r²SCAN predicts that tin silicide (SnSi7) (Amm2) has a unit-cell parameter a of 3.940 Å, a unit-cell edge length b of 7.895 Å, a c lattice constant of 11.18 Å, a calculated density of 3.011 g/cm³ and a mean NN distance of 2.381 Å.